DFT results

* AlScY₂N₄ (space group C2/m): optB86b-vdW calculated smallest direct gap 1.219 eV
* Ge₄Si₇C (space group P3m1), +0.75% (0001) biaxial strain: GFN1-xTB (tight binding) (remark: doubtful: the gap is so narrow that the bands may be crossed or inverted) calculated smallest direct gap 0.443 eV
* SeOCl2 (space group P21/m): GLLB-SC calculated smallest direct gap 5.490 eV
* In₂MgGeN₄ (space group I4̄2m): GGA-PBEsol calculated smallest direct gap 0.851 eV
* Ge₆SSe₄Te (space group Cm): vdW-DF-cx calculated smallest direct gap 0.332 eV
* Cu₄Y₄Se₃STe₄ (space group Pm): DD-PBE0 calculated smallest direct gap 1.997 eV
* SnCaC₂O₆ (space group R3̄), +1.5% (0001) biaxial strain: GW (G0W0 from HSE06) calculated smallest direct gap 6.171 eV
* InGaCu₂O₄ (space group P3̄m1): LDA+U calculated smallest direct gap 1.764 eV
* SnHfSe₄ (space group P3̄m1), +2% biaxial strain in (0001), no Poisson relaxation: DFT-LDA (remark: doubtful: the gap is so narrow that the bands may be crossed or inverted) calculated smallest direct gap 0.933 eV
* HgSe (space group P3₂21): DD-r2SCANH calculated smallest direct gap 2.146 eV [expt.: HgSe (F-43m): band gap 0.0 eV (zero-gap material)]
* Ge₂Sb₄SeTe₇ (space group Pm), shear strain of +2.25% between the [010] and [001] directions: B3LYP (remark: doubtful) calculated smallest direct gap 0.834 eV
* MoSr₃O₆ (space group C2/m), -2.25% axial strain in the [010] direction: evGW0@r2SCAN calculated smallest direct gap 4.489 eV